Simulation summary

VScLa2O6 (P4/mmm, tetragonal); DFT (PBEsol); mean atomic volume 12.3 Å³ per atom